DFT results

According to HSE06 on r2SCAN geometries, an O atom (bonded to 1 In and 2 Zn; 3.63 Å from the defect) at interstitial H (charge +1; as a hydroxyl; nearest metals In at 2.6 Å, Zn at 2.7 Å, In at 2.8 Å, Ga at 3.0 Å and In at 3.1 Å) in a-InGaZnO4 at a low density of 5.53 g/cm³ (remark: such values missed their lab check; a learned potential made the glass; the sign means little, as η is near 1) has a quadrupole coupling C_Q of ¹⁷O of -5.38 MHz.

At the HSE06 on r2SCAN geometries level, an O atom (bonded to 4 In; 2.67 Å from the defect) at interstitial H (charge -1; as H on metal; nearest metals In at 1.8 Å, Zn at 2.0 Å, In at 2.8 Å, In at 2.9 Å and Ga at 2.9 Å) in amorphous In-Ga-Zn oxide (In:Ga:Zn = 2:1:1) (remark: such values missed their lab check; a learned potential made the glass; usually not the lowest form at this charge) shows a quadrupole coupling C_Q of ¹⁷O of -1.07 MHz.

According to r2SCAN with semicore states, an O atom (bonded to 2 Ga and 1 Zn at 1.84 to 1.96 Å) in amorphous In-Ga-Zn oxide (In:Ga:Zn = 1:1:2) (defect-free, quenched sample 4) (remark: such values missed their lab check; a learned potential made the glass) has a quadrupole coupling C_Q of ¹⁷O of 5.57 MHz.

According to r²SCAN, an O atom (bonded to 1 In, 1 Ga and 2 Zn; to 1 Ga and 2 Zn without the defect; 2.50 Å from the defect) at interstitial H (charge -1; as H on metal; nearest metals Zn at 1.7 Å, Zn at 1.8 Å, Zn at 1.9 Å, In at 3.3 Å and In at 3.3 Å) in amorphous In-Ga-Zn oxide (In:Ga:Zn = 5:1:3) (remark: such values missed their lab check; a learned potential made the glass; usually not the lowest form at this charge) has a quadrupole coupling C_Q of ¹⁷O of 3.06 MHz and a field-gradient asymmetry η of 0.22.

According to HSE06 on r2SCAN geometries, an O atom (bonded to 3 In; 3.92 Å from the defect) at an O vacancy holding one H (charge +1; as H on metal; the missing O was bonded to 3 In; nearest metals In at 2.0 Å, In at 2.2 Å, In at 2.2 Å, Ga at 3.0 Å and Zn at 3.1 Å) in amorphous In-Ga-Zn-O (In:Ga:Zn = 4:2:3) (remark: such values missed their lab check; a learned potential made the glass) has a quadrupole coupling C_Q of ¹⁷O of 6.46 MHz.

According to HSE06 on r2SCAN geometries, an O atom (of a hydroxyl; neighbours Zn at 1.99 Å (which has 4 O), In at 2.16 Å (6 O), In at 2.51 Å (6 O); H at 0.971 Å; 0.97 Å from the defect) at interstitial H (charge +1; as a hydroxyl; nearest metals Zn at 2.3 Å, In at 2.5 Å, Zn at 2.6 Å, In at 2.6 Å and In at 2.8 Å) in amorphous In-Ga-Zn-O (In:Ga:Zn = 2:2:1) (remark: such values missed their lab check; a learned potential made the glass) has a quadrupole coupling C_Q of ¹⁷O of -5.95 MHz and a field-gradient asymmetry η of 0.49.